1. C at the Σ3 (112)[1-10] symmetric tilt grain boundary in bcc Mo, most stable site, one solute atom per 0.73 nm²: r²SCAN shortest C-Mo distance from the solute 2.04 angstrom, net Bader charge of the C solute -1.56 e, atomic volume of the C solute (Voronoi) 9.3 Å3